## monoclinic Rh2Co3La8 (C2/m)
r2SCAN results
La 5d electron count per atom (filled states): 2.2
DOS-weighted average of E − EF over occupied La 5d states: -1.83 eV
La 4f electron count per atom (filled states): 0.2
DOS-weighted average of E − EF over occupied La 4f states: -1.64 eV
Co 3d electron count per atom (filled states): 8.0
DOS-weighted average of E − EF over occupied Co 3d states: -1.53 eV

## monoclinic V2BaO6 (C2/m)
r2SCAN results
density-of-states mass of conduction electrons: 21 m_0
NC (300 K): 2.5e+21 cm^-3
splitting between the lowest and second-lowest conduction bands: 0.00 eV
effective mass (holes): 9.6 m_0
density-of-states mass md* for holes: 20 m_0
valence-band effective DOS at room temperature: 2.2e+21 cm^-3

## tetragonal In5RuZr (P4/mmm)
r2SCAN results
size of the Ru NMR quadrupolar coupling CQ: 21.4 MHz
highest ν_NQR(Ru): 6.42 MHz

## orthorhombic Al4Cu2Sc5 (Pbam)
r2SCAN results
Sc 3d contribution to N(EF) in states per eV per Sc atom: 0.88
Cu 3d contribution to N(EF) in states per eV per Cu atom: 0.11
Al 3p contribution to N(EF) in states per eV per Al atom: 0.24

## trigonal Y2EuSe3 (P-3m1)
r2SCAN+rVV10 results
nearest-neighbour Y–Se distance: 2.86 Å
nearest-neighbour Eu–Se distance: 2.99 Å

## YZr2In (P4/mmm)
r2SCAN results
net magnetic moment μ: 0.0 μB/atom

## monoclinic HfThSr2P4 (P2/m)
r2SCAN+rVV10 results
absorptive part of the interband relative permittivity at 0.5 eV: 1.8
absorptive part of the interband relative permittivity at 0.75 eV: 3.6
absorptive part of the interband relative permittivity at 1 eV: 7.2
absorptive part of the interband relative permittivity at 1.25 eV: 8.9
absorptive part of the interband relative permittivity at 1.5 eV: 9.1
absorptive part of the interband relative permittivity at 2 eV: 12

## monoclinic BeRb4Br6 (Cm)
r2SCAN+rVV10 shifted to the HSE06 gap results
refractive index extrapolated to infinite wavelength: 1.66
high-frequency dielectric constant ε∞: 2.75
index of refraction n for 589 nm light: 1.68
optical anisotropy Δn in the long-wavelength limit: 0.011
Δn(589 nm): 0.012
Abbe value: 38

## tetragonal Ti4BBi2 (I4/m)
r2SCAN results
nearest-neighbour spacing d(B–B): 1.82 Å
nearest-neighbour Ti–B distance: 2.31 Å
nearest-neighbour Ti–Bi distance: 2.84 Å

## hexagonal Ta4CP2 (P-62m)
r2SCAN results
colour parameter L*: 77
a*: 0.00
CIELAB b*: 2
colour coordinate C* (CIELAB): 2

## monoclinic Sr2GeO4 (P21/m)
r2SCAN results
bandgap pressure coefficient αP: 79.6 meV/GPa
calculated band gap volume deformation potential: -4.60 eV
calculated volume deformation potential of the minimum direct band gap: -4.60 eV
bulk modulus of elasticity: 57.7 GPa

## LaRh2GaSi (I4mm)
r2SCAN results
E_f: -1.0 eV per atom

## tetragonal GaIr5Y2B2 (P4/mbm)
r2SCAN results
real part of the relative permittivity at 633 nm: 10
Im(ε) at 633 nm: 22

## trigonal Bi2Y3S (P-3m1)
r2SCAN+rVV10 results
unscreened intraband plasma energy: 3.12 eV
minimum unscreened plasma energy over polarizations: 2.24 eV
lowest volume plasmon energy Ep: 15.46 eV
interband threshold energy Eib: 0.37 eV
opaque-surface solar absorptance α_sol: 59 %
luminous transmittance of a 10 nm thick film: 36 %

## rhombohedral FeBaF6 (R-3m)
r2SCAN+U results
volume dependence of the magnetic moment, ∂ln m/∂ln V: 0.07
bulk modulus of elasticity: 58.3 GPa

## orthorhombic ZnK2H4 (Pnma)
r2SCAN results
electron effective mass along [100]: 0.60 m_0
electron effective mass along b: 0.61 m_0
effective electron mass in the c direction: 1.9 m_0

## CaMgPd2Si2 (P-3m1)
r2SCAN results
G: 40.9 GPa
Young modulus: 106 GPa
transverse contraction ratio: 0.30
theoretical density: 5.07 g cm⁻³
bulk modulus of elasticity: 83.4 GPa
A^U: 0.96

## Li2PuMo2O10 (P-1)
r2SCAN results
valence-band effective DOS at room temperature: 1.5e+21 cm^-3
energy separation to the next valence band of the same spin: 0.18 eV
absolute VBM↑–VBM↓ separation: 0.59 eV

## VNi5Al4 (P4/mmm)
r2SCAN results
intraband plasma frequency: 4.78 eV
square root of the mean-square Fermi velocity: 4.48 ×10⁵ m/s
product of electrical resistivity ρ and carrier mean free path λ: 10.5 ×10⁻¹⁶ Ω m²
min. plasma freq.: 3.83 eV
plasma frequency along the direction where it is highest: 5.19 eV
best-axis ρλ: 8.94 ×10⁻¹⁶ Ω m²

## rhombohedral SnPd6Ba2As (R-3m)
r2SCAN results
colour parameter L*: 75
a*: 1
CIELAB b*: 0.00
colour coordinate C* (CIELAB): 1

## trigonal Ga2VTi3C2 (P3m1)
r2SCAN results
Ti 3d electron count per atom (filled states): 2.8
DOS-weighted average of E − EF over occupied Ti 3d states: -2.39 eV
V 3d electron count per atom (filled states): 3.8
DOS-weighted average of E − EF over occupied V 3d states: -2.44 eV
Ga 4s electron count per atom (filled states): 1.2
DOS-weighted average of E − EF over occupied Ga 4s states: -6.03 eV

## SrTa2V2O11 (Cm)
r2SCAN results
electron effective mass m*: 1.40 m_0

## ThNF (R-3m)
r2SCAN shifted to the HSE06 gap results
real part of the refractive index at 589 nm with the electric field perpendicular to c: 2.32
refractive index along the c axis at 589 nm: 2.22

## monoclinic Pd3Ca2Si2 (C2/m)
r2SCAN results
E_f: -0.8 eV per atom